Simulation summary

We ran PBEsol on IrMnRhV (space group Pmmm) (+4.5% isotropic strain within the (001) plane) (remark: doubtful) and found that its mL (most magnetic element) is 0.032 Bohr magnetons, its E_strained − E_unstrained is 58.65 meV per atom and its mean in-plane stress σ∥ (positive = tensile) is 14.60 GPa.
When AlGa2Mn5 (space group I4/mmm) is calculated with rVV10 (remark: not the ground state), the mL (most magnetic element) is 0.034 Bohr magnetons, the isotropic Poisson ratio (VRH) is 0.309, the speed of sound (longitudinal, polycrystalline) is 5.828 km/s, the aggregate shear-wave velocity VS is 3.066 km/s and the Debye temperature (elastic) is 435.9 K.
When Co4Ga (space group I4/m) is calculated with LDA, the mL (most magnetic element) is 0.057 Bohr magnetons, the isotropic Poisson ratio (VRH) is 0.329, the speed of sound (longitudinal, polycrystalline) is 6.052 km/s, the aggregate shear-wave velocity VS is 3.058 km/s and the Debye temperature (elastic) is 466.9 K.
We ran r²SCAN on B2Fe2Pt (space group P4/mbm) (in the unit cell of Fe2NiB2) (remark: doubtful) and found that its mL (most magnetic element) is 0.032 Bohr magnetons.
We ran PBEsol on CoCu2 (space group P-3m1) (under biaxial strain of +3% in the (0001) plane, other dimensions fixed) and found that its mL (most magnetic element) is 0.080 Bohr magnetons, its E_strained − E_unstrained is 24.98 meV per atom and its mean in-plane stress σ∥ (positive = tensile) is 11.40 GPa.
When Al2CoFe (space group P4/mmm) is calculated with WC, the mL (most magnetic element) is 0.045 Bohr magnetons.
We ran PBEsol on TaMn2Ga (space group P4/mmm) (+3.6% biaxial strain in the (001) plane) and found that its mL (most magnetic element) is 0.043 Bohr magnetons, its E_strained − E_unstrained is 26.32 meV per atom and its mean in-plane stress σ∥ (positive = tensile) is 9.425 GPa.
We ran r²SCAN on D03-ordered triiron aluminide (uniaxial strain ∥ [111]: -3.6%, transverse dimensions constant) (remark: doubtful) and found that its mL (most magnetic element) is 0.054 Bohr magnetons, its E_strained − E_unstrained is 12.90 meV per atom and its tension-positive uniaxial stress is -11.26 GPa.
When isoferroplatinum (FePt3) (-0.8% isotropic strain within the (001) plane) is calculated with LDA (remark: not the ground state), the mL (most magnetic element) is 0.113 Bohr magnetons, the E_strained − E_unstrained is 2.018 meV per atom and the mean in-plane stress σ∥ (positive = tensile) is -2.873 GPa.
We ran PBEsol on TiCo (space group Pm-3m) and found that its mL (most magnetic element) is 0.025 Bohr magnetons.
When AlMnNiRh (space group Pmmm) is calculated with PBEsol, the mL (most magnetic element) is 0.016 Bohr magnetons.
When HfMnCoPt (space group Pmmm) is calculated with r²SCAN (remark: doubtful: it relaxed to a cell whose proportions differ from the given one's by over 8%), the mL (most magnetic element) is 0.021 Bohr magnetons, the isotropic Poisson ratio (VRH) is 0.303, the speed of sound (longitudinal, polycrystalline) is 4.444 km/s, the aggregate shear-wave velocity VS is 2.364 km/s and the Debye temperature (elastic) is 315.6 K.